reaction Ru(MeCp)* → Ru(cyclo[C(CH2)CHCHCHCH])* + H* on Ru(0001) by harmonic transition-state theory on r2SCAN+rVV10//rev-vdW-DF2 (remark: the same calculation in rev-vdW-DF2 missed its lab check on barriers) → lg(k_fwd/s⁻¹) at 200 °C 5.7, lg(k_fwd/s⁻¹) at 300 °C 6.8, lg(k_fwd/s⁻¹) at 400 °C 7.6, log10 of the site-normalized backward rate constant in s⁻¹ at unit coverages, 300 °C 4.8
elementary step *Mo(CH3C(CH2)(CH3)N)((CH3)3CN) → *Mo((CH3)3CN) + *CH3C(CH2)(CH3)N over Mo(111) by harmonic transition-state theory on r2SCAN+rVV10//rev-vdW-DF2 (remark: the same calculation in rev-vdW-DF2 missed its lab check on barriers) → lg(k_fwd/s⁻¹) at 200 °C -0.2, lg(k_fwd/s⁻¹) at 300 °C 2.1, lg(k_fwd/s⁻¹) at 400 °C 3.7, log10 of the site-normalized backward rate constant in s⁻¹ at unit coverages, 300 °C 6.7